DFT results

[r2SCAN] V₃SiC (space group No. 63), substrate: Cu(111): lattice mismatch strain with Cu(111) at the best simple match = 17.0 %, smallest commensurate supercell area on Cu(111) with at most 2% strain = 44 Å²